First-principles data

With r²SCAN+rVV10, we obtain for Ba3Bi4O12 [Im-3m] a formation enthalpy of -1.8 eV per atom. Calculations on the (331) surface of CaMgNi4 [F-43m] with r2SCAN yield a γ$_{surf}$ of 1.5 J/m2. With r²SCANh, we obtain for a neutral Se vacancy in MgCdSe2 [P-4m2] (Se-rich) an E$_{form}$ of 3.6 eV. Calculations on Cu16Ga16Te16SeS15 [P1] with r²SCANh yield a computed band gap in the presence of spin-orbit coupling of 1.54 eV, a mass per unit volume of 5.41 g/cc and an energy relative to the most stable decomposition products of 38 meV/atom. With r2SCAN, we obtain for TiSiO$_4$ [No. 216] a single-particle level of the hole polaron measured from the VBM of 1.15 eV and a self-trapped hole (STH) binding energy of 0.411 eV. With r2SCAN, we obtain for bromine at an interstitial site (Br$_\text{i}$) in SrNb$_8$O$_{14}$ [No. 55] (remark: may include the filling of a band) a single-atom bromine binding energy in the host of -4.31 eV. With HSE06, we obtain for AgCuHgSiS$_4$ [No. 82] a computed band gap of 1.5 eV. Calculations on ErAl$_2$Si$_2$ [No. 164] with r2SCAN yield a mean atomic volume of 20 Å3/atom. Calculations on SrBiFeTiO$_6$ [No. 146] with r²SCAN+U+rVV10 yield a mean atomic volume of 12 Å3/atom. Calculations on YScAl [P63/mmc] with r2SCAN yield a shear modulus of elasticity of 46 GPa and a Young's modulus of 111 GPa. With r²SCAN, against HSE06's band edges, we obtain for a nitrogen dopant on an oxygen site (N$_\text{O}$) in Ca$_2$BiVO$_6$ [No. 36] a deepest defect level measured from the nearest band edge of 1.35 eV and a dopant acceptor ionisation energy from the valence-band edge of 1.35 eV. With the study of adsorption in BEEF-vdW (on RPBE's structures), we obtain for Mg$_5$Ta$_3$N$_8$(01-12) [No. 166] a BEEF-vdW ensemble uncertainty in the O adsorption energy of 0.41 eV. With r2SCAN, we obtain for ZrNiIr [P63/mmc] a formation enthalpy of -0.7 eV per atom. Calculations on the (310) surface of Ti3Zn2N [P4132] with r2SCAN yield a γ$_{surf}$ of 2.1 J/m2. With r2SCAN, we obtain for Sc$_5$SiTe$_5$(001) [No. 12] an electron work function of 4.5 eV. Calculations on Ta$_3$SiC$_2$ [No. 194] with r2SCAN yield a magnetic moment of 0.0 μ_B/atom. Calculations on ordered ZnSe$_{0.5}$S$_{0.5}$ [No. 122] with derived from HSE06, and from the study of doping limits (r²SCAN, against HSE06's band edges) yield an energy difference between the n-type and p-type doping limits of 3.25 eV. Calculations on Cu$_{32}$Hg$_{15}$MnO$_{64}$ [No. 82] with r²SCAN+U yield a mean atomic volume of 11 Å3/atom. Calculations on ordered Zr$_{0.25}$Ti$_{0.75}$As(01-11) [No. 156] with r2SCAN yield a γ$_{surf}$ of 1.3 J/m2. With evGW0 from r²SCAN, we obtain for Ba$_5$Sb$_2$O$_2$ [No. 123] an E$_g$^dir (evGW₀) of 1.36 eV. With r²SCAN+rVV10, we obtain for the (010) surface of Mg2TeO5 [Cmcm] a γ$_{surf}$ of 1.0 J/m2. With HSE06, we obtain for spinel HgAl$_2$Se$_4$ a computed band gap of 1.4 eV. With r²SCAN+rVV10, against HSE06's band edges, we obtain for silver at an interstitial site (Ag$_\text{i}$) in Ba$_2$Cu$_2$S$_3$ [No. 12] a donor ionization energy of 0.31 eV, an acceptor charge transition level referenced to the VBM of 1.20 eV and a deepest defect level measured from the nearest band edge of 0.31 eV. Calculations on Zr$_6$O [No. 163] with r2SCAN yield a mass per unit volume of 6.54 g/cc, an energy relative to the most stable decomposition products of -4 meV/atom, an atomisation energy per atom of 6.16 eV per atom and an electronic DOS g(E$_F$) of 0.43 per eV per atom.